Computed values

G0W0@r²SCAN run on barium polonide [Fm-3m, #225] finished: calculated E_g^dir (G0W0, no excitonic effects) = 3.19 eV
r²SCAN+U run on MgFeSi2O6 [C2/c] finished: volume per atom = 11 Å³/atom
r²SCAN+rVV10 run on TiLiO2 [I41/amd, #141], (100) slab finished: specific surface energy = 1.3 J m-2
DFT-r2SCAN run on alpha-CrSr2O4 [I4/mmm, #139] finished: average C_abs/V of a small sphere in water (λ = 700–1350 nm) = 5.4 μm² per μm³, average C_abs/V of a small sphere in water (λ = 400–700 nm) = 7.4 μm² per μm³
DFT-HSE06 run on Cd3MgS4 [P-43m, #215] finished: volume per atom = 25 Å³/atom
DFT-HSE06 run on CdAg2SiTe3Se [Cm, #8] finished: calculated E_g^dir = 1.09 eV, bandgap calculated with spin–orbit coupling (SOC) = 0.95 eV, calculated density = 5.63 g cm⁻³, formation energy ΔE_cp relative to the most competing phases = 34 meV/atom
DFT-r2SCAN run on HfSc2N2 [R-3m, #166] finished: maximum local moment m_max = 0.14 Bohr magnetons, spontaneous magnetization = 0.00 T, magnitude of the spin polarization at the Fermi level = 0.00 %, energy of the lowest non-ferromagnetic order relative to the ferromagnetic state = -25 meV per magnetic atom
ensemble Monte Carlo (on r²SCAN's valleys corrected by HSE06) run on argutite (germanium(IV) oxide), bands: hse06, direction: fastest, kelvin: 300, field: 100, length: 50 finished: electron peak velocity v_peak = 2.80 10⁷ cm/s, field strength at which the electron drift velocity rises to 90% of its maximum = 360 kV/cm, electric field at peak electron drift velocity = 520 kV/cm, electron velocity roll-off from the peak field E_p to 2E_p = 30 %, electron drift velocity v_d at E = 100 kV/cm = 1.59 10⁷ cm/s, average electron energy at 100 kV/cm = 0.063 eV
AMSET without the carriers' screening of phonons (r²SCAN's bands fitted to HSE06's, with spin-orbit coupling) run on Ag2MgGeS4 [I-4] finished: fraction of electron scattering due to polar phonons in the pure crystal at 900 K = 91 %, thermoelectric power factor (PF) anisotropy ratio, best/worst axis, with electron doping optimised for the best axis (AMSET, T = 900 K) = 1.0, maximum n-type power factor along the best axis at 900 K (AMSET) = 4.5 μW/(cm K²), electron conductivity σ_n at 900 K (10¹⁹ electrons/cm³, AMSET) = 53 S/cm, electron mobility at n = 10¹⁹ cm⁻³ and 900 K (AMSET) = 33 cm² V⁻¹ s⁻¹
r²SCAN+D4 run on Bi3Se4 [R-3m] finished: width of the energy window where the principal components of Re ε differ in sign = 0.18 eV, C* = 8, CIELAB L* = 77, CIE a* = -4, b* (yellowness/blueness) = -7, smallest principal value of ħω_p = 1.64 eV
r²SCAN+rVV10 run on Al8As7P [F-43m, #216] finished: highest principal lattice thermal conductivity (LTC) at 300 K from an r2SCAN phonon BTE calculation = 64.57 W/mK, relative increase in κ_ph at T = 300 K with all elements monoisotopic (r²SCAN including dispersion forces) = 0 %
DFT-r2SCAN run on Y3GeS2 [P-3m1, #164] finished: volume per atom = 23 Å³/atom